DFT results

MgVO2 in I41/amd by DFT (r2SCAN) => site magnetic moment (max.) 2.12 Bohr magnetons, magnetisation μ0M 0.00 T, energy change from FM to the most stable non-FM ordering -292 meV per magnetic atom
Fe₃Co₅ in P4/mmm by DFT (r2SCAN) => site magnetic moment (max.) 3.04 Bohr magnetons, magnetisation μ0M 2.33 T, magnitude of the spin polarisation of the Fermi-level density of states 65 %, energy change from FM to the most stable non-FM ordering 149 meV per magnetic atom
Ba₂Sr₂BiSbTe in P2₁2₁2₁ by r2SCAN+rVV10 => pressure derivative of the highest zone-centre vibrational frequency 3.82 cm⁻¹ per GPa, mode Grüneisen parameter of the highest-frequency zone-center phonon 0.93, dω/dP of the highest Raman-active mode 3.82 cm⁻¹ per GPa, minimum Grüneisen parameter of zone-center modes above 50 cm⁻¹ 0.60, bulk modulus under hydrostatic pressure 31 GPa, highest Γ-point phonon frequency without LO–TO splitting 128 cm⁻¹
Zr2WCrB2N2 in Amm2 by DFT (r2SCAN) => calculated density 9.02 g/cm3, ΔE vs. competing phases 28 meV/atom, E_coh 6.76 eV/atom, DOS at the Fermi level 0.16 per eV per atom
Ga₂O₃ in C2/c by r2SCAN+U => ΔEf -2.2 eV/atom [measured: Ga2O3 (C2/m): formation enthalpy = -1080 kJ/mol (298 K)]
Fe2PdSb6 in Pnnm by r2SCAN+rVV10 => magnetic moment per atom 0.0 μB/atom
CrIrO₅ in C2 by DFT (r2SCAN) => ΔEf -1.3 eV/atom
In₂Al in P4/mbm by DFT (r2SCAN) => average volume per atom 24 Å3/atom